First-principles data

Bi(NO$_{3}$)(OH)(H$_{2}$O)$_{5}$⁺ (aq) (distorted pentagonal bipyramidal, singlet, ligand bound by 1 O; ligand, in any protonation state: nitrate) was studied in ωB97M-V/SMD//B3LYP-D4 with no outer waters, where its Bi-O(ligand) bond order (Wiberg) equals 0.07, its Bi-OH bond order (Wiberg) equals 0.71, its lowest Wiberg index between bismuth and an aqua ligand equals 0.21 and its highest Wiberg bond index (WBI) between Bi and a coordinated water molecule equals 0.26.